Task: estimate the EAM (force field) result for Ni.
Answer: G_VRH 85.49 GPa, Young's modulus (Voigt–Reuss–Hill average) 221.3 GPa, elastic constant C11 244.5 GPa, elastic constant C12 147.2 GPa, elastic constant C44 124.7 GPa and polycrystalline Poisson's ratio ν (Hill average) 0.295
Experimentally, it has a shear modulus of 80 GPa, a Young's modulus of 210 GPa (approximate), a C11 of 250 GPa (single crystal, 298 K, demagnetised), a C12 of 147.3 GPa (cubic, single crystal, 298 K), a C44 of 125 GPa (fcc) and a Poisson's ratio of 0.31 (293 K).

Task: estimate the MACE-MPA-0+D3(BJ) (machine-learned potential) result for HfSn₃S₅Se₃ (Pm, No. 6).
Answer: G_VRH 21.95 GPa, Young's modulus (Voigt–Reuss–Hill average) 54.90 GPa and polycrystalline Poisson's ratio ν (Hill average) 0.251

Task: estimate the MACE-MPA-0 (machine-learned potential) result for Sn2HfRuO6 (C2/m).
Answer: G_VRH 56.75 GPa and Young's modulus (Voigt–Reuss–Hill average) 153.6 GPa

Task: estimate the WC result for K2CdZnBi2 (P-6m2) (remark: doubtful).
Answer: G_VRH 14.30 GPa, Young's modulus (Voigt–Reuss–Hill average) 35.35 GPa, elastic constant C11 72.16 GPa, elastic constant C12 30.41 GPa, elastic constant C13 8.31 GPa and elastic constant C33 17.97 GPa

Task: estimate the Stillinger-Weber (force field) result for ordered Hg₀.₅Zn₀.₅S (P3m1, No. 156).
Answer: G_VRH 28.06 GPa, Young's modulus (Voigt–Reuss–Hill average) 75.94 GPa, elastic constant C11 129.8 GPa, elastic constant C12 67.08 GPa, elastic constant C13 63.12 GPa and elastic constant C33 128.7 GPa

Task: estimate the GGA-PBEsol result for Li₄BN₂Cl (P4/mmm, No. 123).
Answer: G_VRH 9.53 GPa, Young's modulus (Voigt–Reuss–Hill average) 23.15 GPa, elastic constant C11 72.23 GPa, elastic constant C12 36.20 GPa and elastic constant C13 -0.33 GPa

Task: estimate the GGA-PBEsol result for zincblende ScN.
Answer: G_VRH 44.08 GPa, Young's modulus (Voigt–Reuss–Hill average) 120.4 GPa, elastic constant C11 178.6 GPa, elastic constant C12 134.8 GPa and elastic constant C44 70.19 GPa

Q: What does MACE-MPA-0 (machine-learned potential) give for GaAl₂B₃As₆ (P3m1, No. 156)?
A: The G_VRH is 35.84 GPa, the Young's modulus (Voigt–Reuss–Hill average) is 92.78 GPa, the elastic constant C11 is 117.4 GPa, the elastic constant C12 is 52.70 GPa, the elastic constant C13 is 43.50 GPa and the elastic constant C33 is 167.5 GPa.

Q: What does rVV10 give for GeSb₂Se₄ (R3m, No. 160)?
A: The G_VRH is 22.70 GPa, the Young's modulus (Voigt–Reuss–Hill average) is 57.03 GPa, the elastic constant C11 is 84.37 GPa, the elastic constant C12 is 25.94 GPa, the elastic constant C13 is 25.12 GPa and the elastic constant C33 is 45.50 GPa.

Task: estimate the MACE-MPA-0 (machine-learned potential) result for ordered In₀.₅Al₁.₅O₃ (Pm, No. 6).
Answer: G_VRH 35.13 GPa, Young's modulus (Voigt–Reuss–Hill average) 97.05 GPa, polycrystalline Poisson's ratio ν (Hill average) 0.381, polycrystalline longitudinal sound velocity 6.497 km s⁻¹, v_t (polycrystal) 2.845 km s⁻¹ and Debye temperature derived from elastic moduli 427.9 K

Q: What does Stillinger-Weber (force field) give for Hg₄Zn₄S₅Se₃ (Cm, No. 8)?
A: The G_VRH is 25.70 GPa, the Young's modulus (Voigt–Reuss–Hill average) is 68.58 GPa, the polycrystalline Poisson's ratio ν (Hill average) is 0.334, the polycrystalline longitudinal sound velocity is 4.000 km s⁻¹, the v_t (polycrystal) is 1.997 km s⁻¹ and the Debye temperature derived from elastic moduli is 232.8 K.

Q: What does GGA-PBEsol give for the indium gallium aluminum selenide In₂GaAlSe₆ (P6̄m2, No. 187) (remark: doubtful)?
A: The G_VRH is 19.71 GPa, the Young's modulus (Voigt–Reuss–Hill average) is 53.69 GPa, the elastic constant C11 is 86.66 GPa, the elastic constant C12 is 69.05 GPa, the elastic constant C13 is 37.33 GPa and the elastic constant C33 is 122.3 GPa.

Task: estimate the GGA-PBEsol result for GaAlNP (P3m1, No. 156).
Answer: G_VRH 49.19 GPa, Young's modulus (Voigt–Reuss–Hill average) 128.4 GPa, elastic constant C11 160.5 GPa, elastic constant C12 82.69 GPa, elastic constant C13 64.44 GPa and elastic constant C33 254.2 GPa

Task: estimate the PET-OMat-S (machine-learned potential) result for NbRuRhCo (Pmmm).
Answer: G_VRH 124.0 GPa, Young's modulus (Voigt–Reuss–Hill average) 315.9 GPa, polycrystalline Poisson's ratio ν (Hill average) 0.274, polycrystalline longitudinal sound velocity 6.137 km s⁻¹, v_t (polycrystal) 3.424 km s⁻¹ and Debye temperature derived from elastic moduli 471.3 K

Task: estimate the GGA-PBEsol result for TiSiN₂O (Cc, No. 9).
Answer: G_VRH 44.35 GPa, Young's modulus (Voigt–Reuss–Hill average) 117.1 GPa, polycrystalline Poisson's ratio ν (Hill average) 0.320, polycrystalline longitudinal sound velocity 7.692 km s⁻¹ and v_t (polycrystal) 3.960 km s⁻¹

Task: estimate the PET-MAD-S 1.6 (machine-learned potential) result for In₄Ga₂As₃Sb₃ (P3m1, No. 156).
Answer: G_VRH 24.50 GPa, Young's modulus (Voigt–Reuss–Hill average) 63.02 GPa, elastic constant C11 81.21 GPa, elastic constant C12 31.04 GPa, elastic constant C13 29.18 GPa and elastic constant C33 102.5 GPa